Relaxed structures from a DFT study of CH4 adsorbed on fluorinated bixbyite In2O3(111), with 10.1 F per nm²

They can include metastable forms and reference structures, such as a clean host or a free molecule. Learned potentials proposed many of the starting structures, and made any amorphous part.

A slab (CF18H4In48O63), relaxed in r2SCAN+rVV10 with the first 40 atoms held:
134
Lattice="14.3236 0 0 -7.1618 12.4046 0 0 0 26" pbc="T T F"
O -0.072 6.263 5
O 1.769 9.211 5
O -1.705 9.331 5
O 3.417 6.011 5.369
O -3.668 6.436 5.37
O 0.243 12.359 5.369
O 10.505 0.03 5.508
O 8.788 2.981 5.468
O 1.933 3.287 5.507
O 5.347 3.3 5.468
O 7.343 6.12 5.468
O 9.039 9.083 5.508
In -0.003 8.268 5.784
In 6.966 1.944 5.857
In 9.152 5.06 5.857
In 5.36 5.396 5.857
In -1.804 5.543 5.966
In 3.259 8.071 5.965
In -1.462 11.191 5.966
In 10.611 2.016 6.104
In 3.6 2.203 6.105
In 1.517 5.307 6.093
In 7.268 8.181 6.105
In -3.327 8.433 6.094
In 1.802 11.065 6.093
In 0.326 2.225 6.333
In -5.4 11.005 6.333
In 5.066 11.575 6.333
O 1.904 0.682 6.372
O 12.775 1.308 6.37
O 6.798 10.41 6.373
O 5.116 0.781 6.595
O 11.085 4.04 6.595
O 5.277 7.579 6.595
O -0.346 4.232 6.854
O 3.665 9.989 6.854
O -3.326 10.585 6.854
O 1.596 7.308 7.069
O -1.633 7.364 7.07
O 0.03 10.133 7.069
O 7.239 2.198 7.92
O 5.429 5.049 7.939
O 8.793 5.143 7.923
O 10.557 1.809 8.211
O 3.435 2.37 8.216
O 7.463 8.172 8.236
O 1.98 11.61 8.349
O 1.906 4.913 8.362
O -3.931 8.283 8.36
O 0.315 1.998 8.506
O -5.604 11.145 8.489
O 5.313 11.678 8.468
In 5.356 1.286 8.741
In 12.585 1.348 8.785
In 10.509 4.029 8.759
In 5.612 7.084 8.812
In 6.869 10.195 8.831
In 2.058 0.841 8.863
In 7.151 4.069 8.96
In 0.011 4.186 8.988
In -3.582 10.286 8.979
In 3.563 10.324 8.975
In 8.737 1.151 9.098
In 3.772 4.29 9.134
In 8.923 6.933 9.147
In 1.763 6.991 9.117
In -2.074 7.384 9.12
In 0.255 10.483 9.14
O 5.189 9.05 9.521
O -3.226 12.324 9.501
O -1.943 3.399 9.552
O -0.283 6.329 9.591
O -1.584 9.473 9.567
O 6.851 0.108 9.668
O 3.795 6.476 9.744
O 1.823 9.054 9.729
O 10.785 5.911 9.768
O 5.469 3.085 9.911
O 8.913 3.224 9.943
O 7.085 5.891 9.973
O 12.781 0.935 10.89
O 1.822 0.849 10.984
O 7.192 10.464 10.956
O 3.736 10.782 11.047
O 0.156 4.055 11.138
O -3.817 10.163 11.144
O 9.094 0.816 11.161
O 3.272 4.133 11.197
O 8.809 7.53 11.201
F 1.689 6.484 11.321
O -2.04 7.459 11.494
O 0.172 10.572 11.526
F 5.808 7.404 11.597
In -1.588 2.952 11.682
In -1.692 9.475 11.737
In -3.618 12.247 11.704
In 0.118 0.025 11.834
In -0.372 6.176 11.785
In 5.345 9.494 11.761
In 7.152 0.217 11.861
In 3.765 6.398 11.919
In 2.003 9.58 11.917
O 5.227 1.026 12.048
In 4.923 3.062 11.993
F 7.049 3.513 12.021
In 10.523 6.447 11.959
In 10.922 0.18 12.084
In 9.128 2.894 12.067
In 7.402 5.932 12.072
In 8.782 9.378 12.168
O 9.251 4.935 12.415
F -2.16 4.956 12.357
In 1.686 3.735 12.542
F 5.348 5.132 12.543
F 0.248 8.188 12.531
O 3.596 8.407 12.454
O 11.042 2.208 12.624
F 0.091 2.045 12.921
F -2.179 11.007 13.021
F -5.414 11.442 13.001
F 5.569 11.657 12.974
F 3.091 2.368 13.203
F 6.951 9.239 13.191
F 2.401 11.293 13.221
F 7.94 1.516 13.337
F -4.055 8.244 13.253
F 0.297 5.114 13.47
F 2.863 5.296 13.486
F 7.363 6.566 13.927
H 5.949 2.593 14.273
H 4.63 3.792 14.67
C 5.606 3.39 14.943
H 6.339 4.193 14.952
H 5.518 2.938 15.93

A slab (CF18H4In48O63), relaxed in r2SCAN+rVV10 with the first 40 atoms held:
134
Lattice="14.3236 0 0 -7.1618 12.4046 0 0 0 26" pbc="T T F"
O -0.072 6.263 5
O 1.769 9.211 5
O -1.705 9.331 5
O 3.417 6.011 5.369
O -3.668 6.436 5.37
O 0.243 12.359 5.369
O 10.505 0.03 5.508
O 8.788 2.981 5.468
O 1.933 3.287 5.507
O 5.347 3.3 5.468
O 7.343 6.12 5.468
O 9.039 9.083 5.508
In -0.003 8.268 5.784
In 6.966 1.944 5.857
In 9.152 5.06 5.857
In 5.36 5.396 5.857
In -1.804 5.543 5.966
In 3.259 8.071 5.965
In -1.462 11.191 5.966
In 10.611 2.016 6.104
In 3.6 2.203 6.105
In 1.517 5.307 6.093
In 7.268 8.181 6.105
In -3.327 8.433 6.094
In 1.802 11.065 6.093
In 0.326 2.225 6.333
In -5.4 11.005 6.333
In 5.066 11.575 6.333
O 1.904 0.682 6.372
O 12.775 1.308 6.37
O 6.798 10.41 6.373
O 5.116 0.781 6.595
O 11.085 4.04 6.595
O 5.277 7.579 6.595
O -0.346 4.232 6.854
O 3.665 9.989 6.854
O -3.326 10.585 6.854
O 1.596 7.308 7.069
O -1.633 7.364 7.07
O 0.03 10.133 7.069
O 7.239 2.198 7.92
O 5.429 5.049 7.939
O 8.793 5.143 7.923
O 10.557 1.809 8.211
O 3.435 2.37 8.216
O 7.463 8.172 8.236
O 1.98 11.61 8.349
O 1.906 4.913 8.362
O -3.932 8.283 8.36
O 0.315 1.998 8.506
O -5.604 11.145 8.489
O 5.313 11.678 8.468
In 5.356 1.286 8.741
In 12.585 1.348 8.785
In 10.509 4.029 8.759
In 5.612 7.084 8.812
In 6.869 10.195 8.831
In 2.058 0.841 8.863
In 7.151 4.069 8.96
In 0.011 4.186 8.988
In -3.582 10.286 8.979
In 3.563 10.324 8.975
In 8.737 1.151 9.098
In 3.772 4.29 9.134
In 8.923 6.933 9.147
In 1.763 6.991 9.117
In -2.074 7.384 9.12
In 0.255 10.483 9.14
O 5.189 9.05 9.521
O -3.226 12.324 9.501
O -1.943 3.399 9.552
O -0.283 6.329 9.591
O -1.584 9.473 9.567
O 6.852 0.108 9.668
O 3.795 6.476 9.743
O 1.823 9.054 9.729
O 10.785 5.911 9.768
O 5.469 3.085 9.911
O 8.913 3.224 9.943
O 7.085 5.891 9.973
O 12.781 0.935 10.89
O 1.822 0.849 10.985
O 7.192 10.463 10.956
O 3.736 10.782 11.047
O 0.156 4.055 11.138
O -3.817 10.163 11.144
O 9.094 0.816 11.161
O 3.272 4.133 11.197
O 8.809 7.53 11.201
F 1.69 6.484 11.321
O -2.039 7.459 11.494
O 0.172 10.572 11.527
F 5.808 7.403 11.597
In -1.588 2.952 11.682
In -1.692 9.475 11.737
In -3.618 12.247 11.704
In 0.118 0.025 11.834
In -0.372 6.176 11.785
In 5.345 9.493 11.761
In 7.152 0.218 11.861
In 3.765 6.398 11.918
In 2.003 9.58 11.917
O 5.227 1.026 12.048
In 4.923 3.062 11.993
F 7.05 3.514 12.021
In 10.523 6.447 11.96
In 10.922 0.18 12.084
In 9.129 2.894 12.067
In 7.401 5.932 12.072
In 8.782 9.378 12.168
O 9.251 4.935 12.416
F -2.16 4.956 12.357
In 1.687 3.735 12.542
F 5.349 5.132 12.544
F 0.248 8.188 12.531
O 3.596 8.407 12.454
O 11.043 2.208 12.625
F 0.091 2.045 12.921
F -2.179 11.007 13.021
F -5.414 11.442 13.001
F 5.569 11.657 12.974
F 3.091 2.369 13.204
F 6.95 9.239 13.191
F 2.4 11.293 13.221
F 7.94 1.516 13.337
F -4.055 8.244 13.254
F 0.297 5.114 13.47
F 2.863 5.296 13.486
F 7.364 6.568 13.927
H 5.947 2.584 14.265
H 4.643 3.799 14.667
C 5.61 3.379 14.941
H 6.355 4.172 14.962
H 5.511 2.917 15.922

A slab (CF18H4In48O63), relaxed in r2SCAN+rVV10 with the first 40 atoms held:
134
Lattice="14.3236 0 0 -7.1618 12.4046 0 0 0 26" pbc="T T F"
O -0.072 6.263 5
O 1.769 9.211 5
O -1.705 9.331 5
O 3.417 6.011 5.369
O -3.668 6.436 5.37
O 0.243 12.359 5.369
O 10.505 0.03 5.508
O 8.788 2.981 5.468
O 1.933 3.287 5.507
O 5.347 3.3 5.468
O 7.343 6.12 5.468
O 9.039 9.083 5.508
In -0.003 8.268 5.784
In 6.966 1.944 5.857
In 9.152 5.06 5.857
In 5.36 5.396 5.857
In -1.804 5.543 5.966
In 3.259 8.071 5.965
In -1.462 11.191 5.966
In 10.611 2.016 6.104
In 3.6 2.203 6.105
In 1.517 5.307 6.093
In 7.268 8.181 6.105
In -3.327 8.433 6.094
In 1.802 11.065 6.093
In 0.326 2.225 6.333
In -5.4 11.005 6.333
In 5.066 11.575 6.333
O 1.904 0.682 6.372
O 12.775 1.308 6.37
O 6.798 10.41 6.373
O 5.116 0.781 6.595
O 11.085 4.04 6.595
O 5.277 7.579 6.595
O -0.346 4.232 6.854
O 3.665 9.989 6.854
O -3.326 10.585 6.854
O 1.596 7.308 7.069
O -1.633 7.364 7.07
O 0.03 10.133 7.069
O 7.239 2.198 7.92
O 5.429 5.049 7.939
O 8.793 5.143 7.923
O 10.557 1.809 8.211
O 3.435 2.37 8.216
O 7.463 8.172 8.236
O 1.98 11.61 8.349
O 1.906 4.914 8.362
O -3.931 8.283 8.36
O 0.315 1.998 8.506
O -5.604 11.145 8.489
O 5.314 11.678 8.468
In 5.356 1.286 8.741
In 12.585 1.348 8.785
In 10.509 4.029 8.759
In 5.612 7.084 8.812
In 6.87 10.195 8.831
In 2.058 0.841 8.863
In 7.151 4.069 8.96
In 0.011 4.186 8.988
In -3.582 10.286 8.979
In 3.563 10.324 8.975
In 8.737 1.151 9.098
In 3.772 4.29 9.134
In 8.923 6.933 9.147
In 1.763 6.991 9.117
In -2.074 7.384 9.12
In 0.255 10.484 9.14
O 5.189 9.051 9.521
O -3.226 12.324 9.501
O -1.943 3.399 9.552
O -0.283 6.329 9.591
O -1.583 9.473 9.567
O 6.851 0.108 9.668
O 3.795 6.477 9.743
O 1.823 9.055 9.729
O 10.785 5.911 9.768
O 5.469 3.085 9.911
O 8.913 3.224 9.943
O 7.085 5.891 9.973
O 12.781 0.936 10.89
O 1.822 0.849 10.985
O 7.193 10.464 10.956
O 3.736 10.783 11.047
O 0.156 4.055 11.138
O -3.816 10.163 11.144
O 9.094 0.816 11.161
O 3.271 4.133 11.197
O 8.809 7.53 11.201
F 1.689 6.485 11.321
O -2.04 7.459 11.494
O 0.172 10.572 11.526
F 5.807 7.404 11.596
In -1.588 2.952 11.682
In -1.691 9.475 11.737
In -3.618 12.246 11.704
In 0.118 0.026 11.834
In -0.372 6.176 11.785
In 5.345 9.494 11.761
In 7.152 0.218 11.861
In 3.765 6.398 11.918
In 2.003 9.581 11.917
O 5.227 1.027 12.048
In 4.923 3.062 11.993
F 7.049 3.513 12.022
In 10.523 6.447 11.96
In 10.922 0.18 12.084
In 9.129 2.894 12.067
In 7.401 5.932 12.072
In 8.782 9.378 12.168
O 9.251 4.935 12.415
F -2.16 4.956 12.357
In 1.687 3.735 12.542
F 5.348 5.132 12.543
F 0.247 8.188 12.531
O 3.596 8.408 12.454
O 11.043 2.208 12.624
F 0.091 2.045 12.921
F -2.179 11.007 13.021
F -5.414 11.442 13.001
F 5.569 11.657 12.974
F 3.092 2.37 13.205
F 6.951 9.239 13.191
F 2.401 11.293 13.222
F 7.94 1.516 13.337
F -4.055 8.244 13.254
F 0.297 5.114 13.47
F 2.863 5.297 13.486
F 7.364 6.568 13.927
H 5.963 2.605 14.274
H 4.638 3.802 14.668
C 5.609 3.394 14.948
H 6.343 4.198 14.975
H 5.509 2.931 15.928
